First-principles data

crystal	symmetry	case	method	remark	result
MgHgS2	P-4m2	ε_[100] = -2%, uniaxial	revM06	-	calculated Eg^dir 3.538 eV; E(ε) − E(0) 1.510 meV atom⁻¹; uniaxial normal stress (compression negative) -0.949 GPa
Ti3MoCuNi	I4/mmm	(110) in-plane biaxial strain of -1%	PBEsol+DMFT	-	largest screened d-shell local moment in the paramagnetic phase 0.292 Bohr magnetons; highest instantaneous on-site magnetic moment of the d electrons 1.730 Bohr magnetons; quasiparticle mass enhancement factor m*/mb 1.234
AlBAs2	R3m	-3% uniaxial strain along [1-100], other dimensions held	CAM-B3LYP	doubtful: the step to a band edge, which was taken from another method's bands, may not hold here	calculated energy gap 3.76 eV
MgGa2PbN4	I-42m	constrained to the MgGa2SnN4 lattice	DFT-PBEsol	doubtful	average ε∞ 7.863; mean long-wavelength refractive index 2.804
Pt10SnGe	P-1	-	DFT-PBEsol	-	ΔHf -0.18 eV/atom
Mg2BiSbO6	R-3	-	DFT-PBEsol	-	static dielectric constant 18.8
ErMnIr4	F-43m	-	hybrid DFT (HSE06)	not the ground state	near-Fermi-level density of states (DOS, window half-width ≈ 0.2 eV) 0.670 states/eV per atom; degree of spin polarisation around EF -7.69 %; maximum spin magnetic moment on a single atom 4.543 Bohr magnetons
RbKCa2Sb2	P4mm	-	DFT-PBEsol	-	Voigt–Reuss–Hill shear modulus 9.48 GPa; Young's modulus (Voigt–Reuss–Hill average) 24.49 GPa; elastic constant C11 38.81 GPa; elastic constant C12 4.65 GPa; elastic constant C13 14.38 GPa
Ba2LaRuO6	R-3	+1.5% biaxial strain in the (0001) plane	hybrid DFT (HSE06)	not the ground state; without LO-TO splitting	highest phonon wavenumber at q = 0 (without LO–TO splitting) 742 1/cm
Ti6CO2	P-31m	-	MACE-MPA-0 (machine-learned potential)	without LO-TO splitting	highest phonon wavenumber at q = 0 (without LO–TO splitting) 514 1/cm
Li2BaCaSb2	P-3m1	-	DFT-PBEsol	-	ΔHf -0.98 eV/atom
LiC2O2	C2/m	-	hybrid DFT (HSE06)	-	atomic volume 11.3 Å3/atom
Pd4Ni	I4/mmm	ε_[110] = +2%, uniaxial	DFT-PBEsol	-	atomic volume 13.9 Å3/atom
K3AgBr3I	Cm	-	hybrid DFT (HSE06)	-	atomic volume 37.3 Å3/atom
Pd (palladium)	Fm-3m	+1.5% equibiaxial strain in (111), other strain components zero	GFN1-xTB (tight binding)	-	E(ε) − E(0) 7.520 meV atom⁻¹; average in-plane stress (tensile positive) 4.379 GPa
TiNb2Cr	P4/mmm	-	PBEsol+SOC	-	near-Fermi-level density of states (DOS, window half-width ≈ 0.2 eV) 1.522 states/eV per atom